When Li4Tl3Sn (space group I4/mmm) is calculated with DFT (r2SCAN), the DOS at EF is 0.26 per eV per atom.
We ran DFT (r2SCAN) on NiPrSb2 (space group P4/nmm) and found that its DOS at EF is 0.57 per eV per atom.
We ran DFT (r2SCAN) on FeY6Se2 (space group P-62m) and found that its DOS at EF is 0.61 per eV per atom.
We ran DFT (r2SCAN) on PdLa2Sr (space group Cmcm) and found that its DOS at EF is 0.89 per eV per atom.
We ran DFT (r2SCAN) on Ga4Fe2Zr3 (space group C2/m) and found that its DOS at EF is 0.46 per eV per atom.
When Cu3PtPd2 (space group Cmmm) is calculated with DFT (r2SCAN), the DOS at EF is 0.55 per eV per atom.
We ran DFT (r2SCAN) on Sc6As2PS3 (space group C2/m) and found that its DOS at EF is 0.37 per eV per atom.
When Pd14MgAs (space group Amm2) is calculated with DFT (r2SCAN), the DOS at EF is 1.08 per eV per atom.
When Co5LuP3 (space group Pnma) is calculated with DFT (r2SCAN), the DOS at EF is 0.30 per eV per atom.
We ran DFT (r2SCAN) on Ta4NiS8 (space group P6_3/mmc) and found that its DOS at EF is 0.27 per eV per atom.
We ran DFT (r2SCAN) on SrCuZn3 (space group Cmcm) and found that its DOS at EF is 0.52 per eV per atom.
When Pt10YLa (space group Pmmm) is calculated with DFT (r2SCAN), the DOS at EF is 0.64 per eV per atom.
We ran DFT (r2SCAN) on InMg2BaGe (space group I4mm) and found that its DOS at EF is 0.28 per eV per atom.
We ran DFT (r2SCAN) on V2NiS4 (space group C2/m) and found that its DOS at EF is 0.22 per eV per atom.
We ran DFT (r2SCAN) on LaRh2GaSi (space group P4/nmm) and found that its DOS at EF is 0.68 per eV per atom.
We ran DFT (r2SCAN) on Pt7ZrSr2Ge3 (space group I-4m2) and found that its DOS at EF is 0.37 per eV per atom.